{"formula": "L12 Co₃Ti", "case": "-1.2% (110) biaxial strain", "xc": "LAK", "remark": "doubtful", "net moment [μB/atom]": 0.70}
{"formula": "GaCo₂Sc₃", "sg": "P4/mmm", "case": "-3.6% uniaxial deformation along [001], cell otherwise fixed", "xc": "DFT-HSE06", "net moment [μB/atom]": 0.24}
{"formula": "NiCo₄", "sg": "Immm", "xc": "DFT-HSE06", "remark": "doubtful: the cell isn't fully relaxed", "net moment [μB/atom]": 1.75}
{"formula": "VAlCs₂Te₄", "sg": "C2", "xc": "optPBE-vdW", "net moment [μB/atom]": 0.25}
{"formula": "Co₄RhIr₅", "sg": "Amm2", "xc": "DFT-HSE06", "remark": "doubtful: the cell isn't fully relaxed", "net moment [μB/atom]": 1.03}
{"formula": "Ni₂Co₂AgNb", "sg": "Imm2", "xc": "PBEsol+SOC", "net moment [μB/atom]": 0.22}
{"formula": "barium nickelate", "sg": "Pm-3m", "xc": "DFT-HSE06", "remark": "doubtful", "net moment [μB/atom]": 0.00}
{"formula": "MgNi₂FeN", "sg": "P4/mmm", "xc": "DFT-r2SCAN", "net moment [μB/atom]": 0.57}
{"formula": "Ba2Er2O5", "sg": "C2/m", "case": "+2.25% biaxial strain in the (010) plane, other dimensions held", "xc": "DFT-PBEsol", "net moment [μB/atom]": 0.67}
{"formula": "Al₃ZnFeMn", "sg": "I4/mmm", "case": "at the lattice parameters of MnFeAgAl₃", "xc": "AM05", "net moment [μB/atom]": 0.42}
{"formula": "MoRu", "sg": "Pm-3m", "xc": "DFT-r2SCAN", "remark": "doubtful", "net moment [μB/atom]": 0.61}
{"formula": "Mn2Co3Al", "sg": "Cmmm", "case": "+1.5% biaxial strain in the (100) plane", "xc": "WC", "net moment [μB/atom]": 1.34}